We ran DFT (r2SCAN) on La5Co2Al3 [No. 63] and found that its absorption cross section per particle volume (C_abs/V) for a small sphere immersed in water, 400 to 700 nm is 16 μm²/μm³ and its absorption cross section per particle volume (C_abs/V) for a small sphere immersed in water, 700 to 1350 nm is 4.5 μm²/μm³.

When FePd5 [P-62m] is calculated with DFT (r2SCAN), the absorption cross section per particle volume (C_abs/V) for a small sphere immersed in water, 400 to 700 nm is 14 μm²/μm³ and the absorption cross section per particle volume (C_abs/V) for a small sphere immersed in water, 700 to 1350 nm is 3.4 μm²/μm³.

We ran DFT (r2SCAN) on Au3GaAl2 [No. 11] and found that its absorption cross section per particle volume (C_abs/V) for a small sphere immersed in water, 400 to 700 nm is 11 μm²/μm³ and its absorption cross section per particle volume (C_abs/V) for a small sphere immersed in water, 700 to 1350 nm is 4.0 μm²/μm³.

We ran DFT (r2SCAN) on ScZn2 [Imma] and found that its absorption cross section per particle volume (C_abs/V) for a small sphere immersed in water, 400 to 700 nm is 24 μm²/μm³ and its absorption cross section per particle volume (C_abs/V) for a small sphere immersed in water, 700 to 1350 nm is 6.1 μm²/μm³.